Computed values

Q: What does PET-MAD-S 1.6+D3(BJ) (machine-learned potential) give for a sheet of At in Cmce (4 layers)?
A: The cleaving energy is 0.28 J m⁻².

Q: What does r2SCAN+D3(BJ)-ATM give for a free-standing 2D crystal of monoclinic In₂Ga₂Se₃Te in Pm (3 ML)?
A: The cleaving energy is 0.15 J m⁻².